Computed values

r²SCAN run on Y5Cu4Ga (P4/mmm), -2.4% uniaxial strain along [001] finished: N(E) within ~0.2 eV of EF = 0.558 states/eV per atom, axial stress under uniaxial loading (tensile positive) = -2.715 GPa
v2-sregTM run on NiPdBa₂Sb₂ (P6̄m2, No. 187), biaxially strained by +1.2% in the (0001) plane finished: N(E) within ~0.2 eV of EF = 0.778 states/eV per atom, degree of spin polarisation around EF = -29.93 %, largest on-site spin moment = 0.311 μB
LDA run on IrReMoGe (F4̄3m, No. 216) finished: N(E) within ~0.2 eV of EF = 1.071 states/eV per atom, Fermi-surface average of vF = 2.809 10⁵ m/s, arithmetic mean of the Voigt and Reuss shear moduli = 11.61 GPa, E_Hill = 34.36 GPa, C11 = 295.8 GPa, C12 = 289.5 GPa
r²SCAN run on NiFe₂ (Immm, No. 71), +2% biaxial strain parallel to (010), zero out-of-plane strain (remark: doubtful: it relaxed to a cell whose proportions differ from the given one's by over 8%) finished: N(E) within ~0.2 eV of EF = 0.602 states/eV per atom, Fermi-surface average of vF = 4.216 10⁵ m/s, degree of spin polarisation around EF = -57.22 %, largest on-site spin moment = 2.960 μB, energy relative to the unstrained structure = 10.21 meV atom⁻¹, ⟨σ∥⟩ (tension positive) = 7.065 GPa
LAK run on ReCoS₄ (Cmmm, No. 65) finished: N(E) within ~0.2 eV of EF = 0.716 states/eV per atom
PBEsol run on NiGe (C2/m) finished: N(E) within ~0.2 eV of EF = 0.388 states/eV per atom
rev-vdW-DF2 run on iron arsenide (FeAs) (I4₁md, No. 109) finished: N(E) within ~0.2 eV of EF = 0.527 states/eV per atom, Fermi-surface average of vF = 3.285 10⁵ m/s, degree of spin polarisation around EF = -12.86 %, largest on-site spin moment = 1.392 μB; vs measured: FeAs (MnP type, Pnma): ordered moment = 0.5 μB (for Fe, double-helical magnetic order)
HSE06 run on AlY₂BN₄ (P6̄m2, No. 187), with the lattice vectors of In₂AlBN₄ finished: N(E) within ~0.2 eV of EF = 0.311 states/eV per atom
PBEsol run on Sn (Pm-3n) (remark: doubtful: the k-mesh, or the interpolation on it, may be too coarse) finished: N(E) within ~0.2 eV of EF = 0.578 states/eV per atom
HSE06 run on HfRu2Cu (P4/mmm) finished: N(E) within ~0.2 eV of EF = 0.619 states/eV per atom, Fermi-surface average of vF = 7.021 10⁵ m/s
PBEsol run on Sc2TiO (P63/mmc) finished: N(E) within ~0.2 eV of EF = 0.849 states/eV per atom
GW (G0W0@PBEsol) run on CoMn (R3̄m, No. 166) (remark: not the ground state; doubtful) finished: N(E) within ~0.2 eV of EF = 1.714 states/eV per atom, Fermi-surface average of vF = 2.934 10⁵ m/s
HSE06 run on SnAg₈ (I4/mmm, No. 139) (remark: doubtful) finished: N(E) within ~0.2 eV of EF = 0.201 states/eV per atom
SOGGA run on U₂NBiS₂ (P4̄m2, No. 115) finished: N(E) within ~0.2 eV of EF = 1.635 states/eV per atom, degree of spin polarisation around EF = 68.41 %, largest on-site spin moment = 2.173 μB
rev-vdW-DF2 run on Ga₃Co₂ (P3̄m1, No. 164), under uniaxial strain of +1% in the [0001] direction finished: N(E) within ~0.2 eV of EF = 0.834 states/eV per atom
LDA (VWN) run on RuMoN2 (R-3m) finished: N(E) within ~0.2 eV of EF = 0.706 states/eV per atom, Fermi-surface average of vF = 4.660 10⁵ m/s
PBEsol run on AgCuCo₄ (P4/mmm, No. 123) finished: N(E) within ~0.2 eV of EF = 0.856 states/eV per atom, degree of spin polarisation around EF = -59.25 %, largest on-site spin moment = 1.586 μB
LDA run on Cu₂Ge (P6̄2m, No. 189) finished: N(E) within ~0.2 eV of EF = 0.280 states/eV per atom, energy relative to the Fm3̄m phase = 13.40 meV atom⁻¹
PBEsol run on Rh₃Zr₂Hf (Immm, No. 71) finished: N(E) within ~0.2 eV of EF = 0.477 states/eV per atom
OFR2 run on In₃CuCo₄ (P4/mmm, No. 123) finished: N(E) within ~0.2 eV of EF = 0.986 states/eV per atom, degree of spin polarisation around EF = -44.76 %, largest on-site spin moment = 1.368 μB
LDA run on V5CoGe2 (P-4m2), on the lattice of V5CoSi2 finished: N(E) within ~0.2 eV of EF = 0.765 states/eV per atom
PBEsol run on CoOsCaC₂ (I4̄m2, No. 119) finished: N(E) within ~0.2 eV of EF = 0.436 states/eV per atom, arithmetic mean of the Voigt and Reuss shear moduli = 51.48 GPa, E_Hill = 136.6 GPa, C11 = 290.0 GPa, C12 = 150.4 GPa, C13 = 54.00 GPa
PBEsol+SOC run on strontium zinc oxide (SrZnO₂) (P4/mmm, No. 123) finished: N(E) within ~0.2 eV of EF = 0.090 states/eV per atom
PBEsol run on Ti5Mo3 (P4/mmm), -2.25% uniaxial strain along [001] finished: N(E) within ~0.2 eV of EF = 1.559 states/eV per atom, energy relative to the unstrained structure = 2.439 meV atom⁻¹, axial stress under uniaxial loading (tensile positive) = -2.436 GPa